First-principles data

Calculations on Ru (Fm-3m) with PBE+SOC yield a density of states within about 0.2 eV of the Fermi energy of 1.112 states/eV per atom and a mean magnitude of the group velocity on the Fermi surface of 6.565 10⁵ m/s. Calculations on TiN with DFT-LDA yield a density of states within about 0.2 eV of the Fermi energy of 0.391 states/eV per atom and a mean magnitude of the group velocity on the Fermi surface of 7.496 10⁵ m/s. With DFT (PBE), we obtain for BiNiO3 (R3c) a density of states within about 0.2 eV of the Fermi energy of 0.470 states/eV per atom. With DFT (PBEsol), we obtain for MnFe6Pt2Pd (P4mm) a density of states within about 0.2 eV of the Fermi energy of 0.890 states/eV per atom, a spin polarization near the Fermi level of -14.04 % and a largest single-site spin moment (m_max) of 2.887 Bohr magnetons. Calculations on Ti2AuCuSi4 (P-4m2) (at 5 GPa) with r2SCAN meta-GGA yield a density of states within about 0.2 eV of the Fermi energy of 0.425 states/eV per atom. Calculations on Cu with revPBE yield a density of states within about 0.2 eV of the Fermi energy of 0.313 states/eV per atom and a mean magnitude of the group velocity on the Fermi surface of 10.68 10⁵ m/s. With DFT (PBEsol), we obtain for PdPtCo2O4 (C2/m) (+3% biaxial strain in the (100) plane) a density of states within about 0.2 eV of the Fermi energy of 0.188 states/eV per atom and a mean in-plane stress (negative in compression) of 10.94 GPa. With DFT (PBE), we obtain for Ti2Au (I4/mmm) (at 1.5 GPa) (remark: doubtful) a density of states within about 0.2 eV of the Fermi energy of 0.532 states/eV per atom. With DFT-LDA, we obtain for Co3PtSi4 (R3) a density of states within about 0.2 eV of the Fermi energy of 0.438 states/eV per atom. Calculations on RuNiGe2 (P21/m) with rSCAN yield a density of states within about 0.2 eV of the Fermi energy of 0.319 states/eV per atom. Calculations on Ru2Rh (C2/c) (+1.2% uniaxial strain along [001]) with DFT (PBEsol) yield a density of states within about 0.2 eV of the Fermi energy of 0.875 states/eV per atom. Calculations on TiS (P6_3mc) with BLYP (remark: doubtful) yield a density of states within about 0.2 eV of the Fermi energy of 0.580 states/eV per atom.